Computed values

* monoclinic BaC$_{2}$N$_{2}$Se$_{2}$ (space group C2/c, No. 15): PBEsol elastic Debye temperature θ$_{D}$ 183.3 K
* tetragonal CaLaS$_{2}$ (space group P4/mmm, No. 123): PBEsol elastic Debye temperature θ$_{D}$ 370.5 K
* tetragonal HfCo$_{3}$Zn$_{2}$ (space group P4/mmm, No. 123): PBEsol elastic Debye temperature θ$_{D}$ 388.8 K
* orthorhombic Au$_{2}$AgPd$_{3}$In$_{2}$ (space group C222, No. 21): r2SCAN elastic Debye temperature θ$_{D}$ 199.7 K
* orthorhombic ordered AlP$_{0.8}$As$_{0.2}$ (space group Imm2, No. 44): PET-OMat-S+D3(BJ) (machine-learned potential) elastic Debye temperature θ$_{D}$ 494.2 K
* monoclinic Y$_{2}$SnTe$_{4}$ (space group C2/m, No. 12): LDA elastic Debye temperature θ$_{D}$ 184.4 K
* monoclinic AuVO$_{3}$ (space group Cm, No. 8): PBEsol elastic Debye temperature θ$_{D}$ 245.5 K
* tetragonal ScBi$_{2}$O$_{4}$Br (space group P4/mmm, No. 123): PBEsol elastic Debye temperature θ$_{D}$ 306.0 K
* BaPtAuIn (space group R3m): PBEsol elastic Debye temperature θ$_{D}$ 172.3 K
* tetragonal WIr$_{2}$Ni (space group P4/mmm, No. 123): PBEsol elastic Debye temperature θ$_{D}$ 389.8 K
* tetragonal ordered CdS$_{0.8}$Se$_{0.2}$ (space group I$\bar{4}$, No. 82): PBEsol elastic Debye temperature θ$_{D}$ 210.8 K
* rhombohedral ordered Hg$_{0.4}$Zn$_{0.6}$S (space group R3m, No. 160): PBEsol elastic Debye temperature θ$_{D}$ 244.3 K